DFT results

r2SCAN+rVV10 predicts that a slab model of the orthorhombic Pca21 Hf0.5Zr0.5O2 (010) surface (free-standing, 3 cation layers) (polar axis c, Hf and Zr in alternate planes, bare) (remark: not checked against measurements; it may have no barrier to the lower form; only metastable) has a mean Bader charge of the cations in cation layer 1 from the higher-vacuum-level face of 2.57 e, a mean Bader charge of the cations in cation layer 2 from the higher-vacuum-level face of 2.65 e and a mean Bader charge of the cations in cation layer 3 from the higher-vacuum-level face of 2.57 e.

r2SCAN+rVV10 predicts that a freestanding ZrO2 membrane with (-111) faces and 5 cation layers, derived from the monoclinic P21/c polymorph (with 5 H2O taken up on each face per 44 Å² cell) (remark: not checked against measurements) has a mean Bader charge of the cations in cation layer 1, counted inward from the surface and averaged over the two faces of 2.68 e, a mean Bader charge of the cations in cation layer 2, counted inward from the surface and averaged over the two faces of 2.67 e and a mean Bader charge of the cations in cation layer 3, counted inward from the surface and averaged over the two faces of 2.68 e.

r2SCAN+rVV10 gives a free-standing (110) slab of nonpolar orthorhombic (Pbcn) HfO2 with 3 cation layers (indexed on a 4.9 × 5.7 × 5.2 Å cell, bare) (remark: not checked against measurements) a mean Bader charge of the cations in cation layer 1, counted inward from the surface and averaged over the two faces of 2.61 e and a mean Bader charge of the cations in cation layer 2, counted inward from the surface and averaged over the two faces of 2.66 e.

r2SCAN+rVV10 gives a free-standing (100) film of 6 cation layers cut from rutile (P42/mnm) TiO2 (2×2 cell, with 3 × (O replaced by NH) on each face per 54 Å² cell) (remark: not checked against measurements; sensitive to the arrangement of H) a mean Bader charge of the cations in cation layer 1 from the higher-vacuum-level face of 2.23 e, a mean Bader charge of the cations in cation layer 2 from the higher-vacuum-level face of 2.33 e, a mean Bader charge of the cations in cation layer 3 from the higher-vacuum-level face of 2.36 e, a mean Bader charge of the cations in cation layer 4 from the higher-vacuum-level face of 2.36 e, a mean Bader charge of the cations in cation layer 5 from the higher-vacuum-level face of 2.33 e and a mean Bader charge of the cations in cation layer 6 from the higher-vacuum-level face of 2.23 e.